r2SCAN+rVV10 run on LaAc (P4/mmm) (remark: doubtful: the cell and its end members may not have kept one structure) finished: mixing energy relative to Ac and La in the Fm-3m structure = 4.509 meV per atom